Simulation summary

r2SCAN+rVV10 predicts that rhombohedral ordered Bi$_2$Se$_{0.5}$Te$_{2.5}$ (R$\bar{3}$m) (uniaxial strain ε = -0.8% along [1$\bar{1}$00]) has a strain-induced change in total energy of 0.372 meV per atom and a tension-positive uniaxial stress of -0.431 GPa.

PET-OMAD-S (machine-learned potential) gives triclinic AlPSSe$_3$ (P1) a V/N of 24.5 Å³/atom.

LDA predicts that monoclinic P$_2$Te$_5$ (C2/m) has a V/N of 27.2 Å³/atom.

rVV10 predicts that monoclinic Ga$_2$In$_2$S$_3$Se (Cm) (biaxially strained by +1% in the (100) plane) has a lowest ω$_{opt}$(Γ) (< 0 if imaginary) of 50.86 cm-1.

PET-OMat-S (machine-learned potential) predicts that tetragonal Mo$_2$Nb (P4/mmm) has an E$_f$ of -0.08 eV per atom.

LDA gives orthorhombic Cd$_3$STe$_2$ (Imm2) (remark: doubtful: it includes the strain energy of another functional's geometry) an E$_f$ of -0.43 eV per atom.

optB88-vdW predicts that RhClIBr (C2) has a B$_0$ of 22 GPa.

r2SCAN-L predicts that trigonal In$_2$LuZr$_3$ (P$\bar{3}$m1) (cell parameters taken from HfZr$_3$In$_2$) has a DOS near E$_F$ (about ±0.2 eV) of 0.911 states/eV per atom.

r2SCAN predicts that tetragonal Al$_4$As$_2$PSb (P$\bar{4}$2m) has a transverse elastic wave velocity in the polycrystal of 3.452 km/s and a Debye temperature from elastic wave velocities of 397.0 K.

LDA predicts that fcc Ir (uniaxial strain ε = -2.25% along [111]) has a ρ$_{0λ}$ within the basal plane of 3.569 10⁻¹⁶ Ω m², a product of resistivity and electron mean free path along the c direction of 3.786 10⁻¹⁶ Ω m², a strain-induced change in total energy of 15.78 meV per atom and a tension-positive uniaxial stress of -16.25 GPa.

PBEsol gives tetragonal NiRh$_2$Ta (P4/mmm) a Debye temperature from elastic wave velocities of 440.0 K.

SevenNet-l3i5 (machine-learned potential) predicts that trigonal Fe$_2$O$_6$Sr (P$\bar{3}$1m) (remark: not the ground state) has a lowest ω$_{opt}$(Γ) (< 0 if imaginary) of 109.4 cm-1.